DFT results

When the complexation reaction [Zr(OH)4(H2O)2] + H4SiO4 ⇌ [Zr(H3SiO4)(OH)3(H2O)2] + H2O in aqueous medium (ligand, in any protonation state: silicate) is calculated with ωB97M-V/SMD//B3LYP-D4 with no outer waters (remark: not checked against measurements, and ωB97M-V/SMD's mean absolute error on binding constants is 8.1 log units), the logarithm of the equilibrium constant (log_10 K) at 25 °C is 4.4 and the standard molar Gibbs energy of reaction at 25 °C is -24.8 kJ mol⁻¹.
When the gas-phase dissociative electron attachment e⁻ + SiCl(NH2)3 → SiCl(NH2)2 + NH2⁻ is calculated with B2GP-PLYP-D3(BJ)//ωB97X-D3(BJ) (remark: not checked against measurements), the 0 K thermochemical threshold energy is 4.06 eV.
When an isolated pair of neutral Te and Os atoms (lowest electronic state found, relative to the separate atoms) is calculated with scalar-relativistic PBE0 (remark: not checked against measurements), the pair potential V(r) at r = 0.9 Å is 491.7 eV, the pair potential V(r) at r = 1 Å is 312.2 eV and the pair potential V(r) at r = 1.1 Å is 200.8 eV.
When an Ir-on-Hf substitution in monoclinic hafnium dioxide in P21/c, no. 14 (net spin 0 μB at charge +1 and 1 μB at charge 0) is calculated with HISS (remark: the spin is unsure; a lower electronic state was found; such values missed their lab check), the spectral width of the emission at T = 0 K (e⁻ capture, initial q = +1) is 0.58 eV.
We ran LAK on r²SCAN geometries on an O atom (neighbours In at 2.06 Å (which has 5 O), In at 2.08 Å (5 O), In at 2.11 Å (5 O); 2.65 Å from the defect) at interstitial H (charge 0; as H on metal; nearest metals In at 2.1 Å, In at 2.7 Å, In at 2.8 Å, Zn at 3.0 Å and In at 3.4 Å) in low-density a-InGaZnO4 (ρ = 5.53 g/cm³) (remark: a learned potential made the glass; this form is never the stable one in HSE06) and found that its isotropic hyperfine interaction constant of the ¹⁷O nucleus is -4.5 MHz, its principal value of A(¹⁷O) with the smallest magnitude is 0.1 MHz, its intermediate-magnitude principal value of the ¹⁷O hyperfine tensor is 0.4 MHz and its principal value of A(¹⁷O) with the largest magnitude is -13.9 MHz.
When defect-free O site near the all-amorphous interface of SiO2 on InGaZnO4 (1.5 Å into the amorphous SiO2 from interface 2, total charge +1, reaction: among the atoms of O-H, a step that breaks Ga-O, Zn-O, Zn-O and O-H and forms Ga-O and O-H) is calculated with r²SCAN + harmonic transition-state theory (remark: one path at one site in one model; a more direct path may be much lower; an end point may not be fully relaxed; more than one step, with one saddle converged; only H's modes are counted, with one too many at the saddle; no tunnelling; not checked against measurements), the H/D KIE for the forward step at 125 °C is 0.9, the H/D KIE for the forward step at 400 °C is 0.9, the kH/kD for the reverse reaction at 125 °C is 0.9 and the kH/kD for the reverse reaction at 400 °C is 0.9.
We ran hybrid DFT (HSE06) on the H-N pair (H_i–N_i) in 2H-aluminium nitride (charge +1, spin 1/2, about C1 symmetry, nucleus: N with 1 N at 1.34 Å and 2 Al at 1.85 to 1.86 Å, part of the defect and with the most spin) and found that its smallest-magnitude principal value of the ¹⁴N hyperfine tensor is -9.87 MHz, its ¹⁴N HFC principal value Aii (second largest in magnitude) is -10.8 MHz, its largest-magnitude principal value of the ¹⁴N hyperfine tensor is 92.1 MHz and its core contribution to A_iso(¹⁴N) is -33.6 MHz.
We ran rev-vdW-DF2 on substitutional W on one Si site 0.4 Å below the Si-terminated NbSi2(10-12) surface and found that its vertical position of W above the clean surface's outermost atoms is -0.13 Å, its off-center displacement of W is 0.48 Å, its d_min(W–Si) is 2.51 Å, its d_min(W–Nb) is 2.64 Å, its AIM atomic charge q_W is -0.14 e and its largest shift in a host atom's position is 1.05 Å.
When a Zn atom (bonded to 4 O; 3.50 Å from the defect) at an O vacancy (charge 0; the missing O was bonded to 1 In, 1 Ga and 2 Zn; nearest metals Ga at 1.7 Å, In at 1.8 Å, Zn at 1.9 Å, Zn at 2.8 Å and Zn at 2.9 Å) in In-Ga-Zn oxide (amorphous, 5:1:6 metal atomic ratio) is calculated with HSE06 on r²SCAN geometries (remark: such values missed their lab check; a learned potential made the glass), the ⁶⁷Zn quadrupolar coupling constant C_Q is 9.4 MHz.
We ran DFT (r2SCAN) on S on O's site next to a vacancy of Si in α-quartz SiO2 in P3221 (charge -2, atom: S with 1 O at 1.71 Å and 1 Si at 2.13 Å, part of the defect) and found that its net Bader charge on S in the ground state is -0.15 e.
When the reaction 1/2 H2(g) → H(surface) on H-covered InP(110) at a coverage of 2.7 H atoms/nm², starting from the clean surface (1.47 nm² cell) is calculated with RPBE//r²SCAN+rVV10 (remark: r2SCAN+rVV10 missed its lab check on metals), the integral reaction energy at this coverage, averaged from zero coverage is -0.03 eV and the average ΔE of reaction over the coverage range from 1.4 per nm² to the present coverage is 0.06 eV.
We ran hybrid DFT (HSE06) on a Cr-on-Zn substitution in B4 zinc(II) oxide (remark: this method missed its lab check on levels) and found that its zero-phonon line energy E_ZPL for capture of a hole by the defect with charge +1 is 1.49 eV, its reorganisation energy λ for hole capture by a centre of charge +1 is 1.18 eV, its mean phonon energy ħω for hole capture at q = +1 is 68 meV, its lower limit of the Huang-Rhys parameter for hole capture at q = +1 is 17.3 and its ΔEb (classical, nonradiative hole capture, q = +1) is 0.02 eV.